crystal; space group; case; method; N(E) within ~0.4 eV of E_F [states/eV per atom]
As₂Pd₇Te₂Zn; I4/mmm, tetragonal; Pb_As defect, substitution level 1/4; HSE12s; 0.328